Task: estimate the r²SCAN result for Cs4In2SeCl9 (I4/mmm) (intermediate pair).
Answer: lattice constant a 10.66 Å, lattice constant c 21.00 Å and shortest distance between the two Se atoms 5.269 Å

Q: What does HSE06+D3(BJ) give for a chlorine dopant on a selenium site (Cl_Se) (site 5 of 5) in Hf3TiSe5Te3 (P3m1) (5% Cl substitution)?
A: The density of states within about 0.4 eV of the Fermi level is 0.258 states/eV per atom.

Q: What does LDA give for the (100) surface of Ir2Zn2B (P4/mbm) (5.7 Å film)?
A: The work function is 4.41 eV.

Q: What does HSE06+D3 give for a 2D sheet of ZrSn2SSe5 (Cm) (number of layers: 1)?
A: The cleavage energy is 0.21 J/m².

Task: estimate the HSE result for CuZnP2O7 (C2/c).
Answer: volume 11.0 Å³ per atom

Q: What does v2-sregTM give for the (110) surface plane of LaYAgAl (P4mm) (5.0 Å thin film)?
A: The work function is 3.05 eV.

Q: What does SevenNet-0 (machine-learned potential) give for the neutral cobalt vacancy (V_Co) in Fe7Co (I4/mmm) (in the cobalt-rich limit, using a cell of 32 atoms)?
A: The defect formation energy is 1.48 eV.

Task: estimate the r²SCAN result for the (10-10) surface plane of CoPt2O6 (P-31m) (13.2 Å thin film).
Answer: surface energy 2.61 J/m²

Q: What does vdW-DF-C09 give for Zr2Ti4NbN7 (Immm) (remark: doubtful: it includes the strain energy of another functional's geometry)?
A: The energy of formation is -2.15 eV per atom.

Task: estimate the PET-OMat-S (machine-learned potential) result for Cu substituting for Pt (site 1 of 3) in PtPdSi (Pm) (1 in 12).
Answer: substitution energy 0.94 eV

Task: estimate the PBEsol+DMFT result for Co substituting for Fe in Zr5FeSb3 (P63/mcm) (1 in 4).
Answer: largest lasting moment of a d shell in the paramagnet 0.900 μB and largest instantaneous moment of a d shell 1.935 μB

Task: estimate the MS2 result for an oxygen dopant on a nitrogen site (O_N) (next to 2 Ge and 2 Si) in SnGe2Si3N8 (Imm2) (on 1 of 16 sublattice sites) (remark: doubtful: it includes the strain energy of another functional's geometry).
Answer: substitution energy -0.69 eV

Q: What does HSE12s give for La2FePdO6 (R-3) (remark: not the ground state)?
A: The largest spin moment on one atom is 4.200 μB.

Task: estimate the vdW-DF-cx result for ZrTiSe2Te2 (P3m1).
Answer: density of states within about 0.4 eV of the Fermi level 0.383 states/eV per atom

Task: estimate the optB88-vdW result for the (11-20) surface plane of HfTiN2 (R-3m) (9.3 Å thin film) (remark: doubtful: it includes the strain energy of another functional's geometry).
Answer: surface energy 3.01 J/m²

Q: What does HISS+SOC give for the (110) surface plane of Ga3As2Sb (Cmc21) (12.1 Å thin film)?
A: The electron affinity is 3.68 eV.

Q: What does PET-MAD-S 1.6 (machine-learned potential) give for Fr2ScAgCl6 (Fm-3m)?
A: The energy of formation is -2.10 eV per atom.

Q: What does SG4 give for the (10-11) surface plane of ScTi3In3 (P63/m) (7.8 Å thin film)?
A: The work function is 3.84 eV.

Q: What does r²SCAN+rVV10+SOC give for the (10-10) surface plane of Ba2MgSn6 (P-3m1) (12.0 Å thin film)?
A: The calculated band gap is 0.00 eV.

Q: What does HSE give for the (001) surface of NiBi2O6 (P42/mnm) (4.9 Å film)?
A: The ionization potential is 5.73 eV.

Task: estimate the vdW-DF3-opt1 result for Hg substituting for Al (next to 4 As) in Ga2Al4N3As3 (P3m1) (1 in 12) (remark: doubtful: it includes the strain energy of another functional's geometry).
Answer: substitution energy 1.59 eV

Task: estimate the HSE result for Y substituting for Ba in LiBaAs (P-6m2) (1 in 8) (remark: doubtful: it includes the strain energy of another functional's geometry).
Answer: substitution energy 0.75 eV

Task: estimate the r²SCAN result for NaHgF3 (R3c).
Answer: mean electron mass 0.49 electron masses

Task: estimate the GGA-PBEsol result for MnCu2Zn6 (C2/m) (remark: not the ground state).
Answer: net moment 0.35 μB per atom

Q: What does HISS give for the (100) surface plane of Ag3AsS4 (Pmn21) (11.6 Å thin film)?
A: The electron affinity is 3.94 eV.

Task: estimate the r²SCAN result for Sc4CNO2 (I4/mmm).
Answer: volume 11.5 Å³ per atom

Task: estimate the r²SCAN result for the (11-20) surface plane of SnHgS2 (P-3m1) (9.1 Å thin film).
Answer: mean distance to the nearest neighbour 2.657 Å, distance between the film's outermost nuclei 7.779 Å and shortest distance between two atoms 2.356 Å

Q: What does r²SCAN+SOC give for the neutral lithium vacancy (V_Li) (next to 4 Li and 4 Pd) in Li2PdSb (F-43m) (32 atoms per supercell)?
A: The density of states within about 0.4 eV of the Fermi level is 0.330 states/eV per atom.

Task: estimate the r²SCAN result for V3Rh5 (Amm2).
Answer: volume 13.4 Å³ per atom

Q: What does r²SCAN give for the (100) surface of WV2O6 (P42/mnm) (9.3 Å film)?
A: The mean distance to the nearest neighbour is 1.869 Å, the distance between the film's outermost nuclei is 8.925 Å and the shortest distance between two atoms is 1.790 Å.

Task: estimate the r²SCAN+D3(BJ)-ATM+SOC result for a zirconium dopant on a titanium site (Zr_Ti) in Ti2ZnSn (I4/mmm) (on 1 of 18 sublattice sites).
Answer: density of states within about 0.4 eV of the Fermi level 0.702 states/eV per atom

Q: What does GGA-PBEsol give for LiBrF4 (I-4)?
A: The bulk modulus is 8 GPa.